Crystal  Symmetry  Method  Index of refraction (n)  Birefringence δ
SmZrF7  P2_1/c  r²SCAN, of the electrons alone, at long wavelengths  1.499  0.009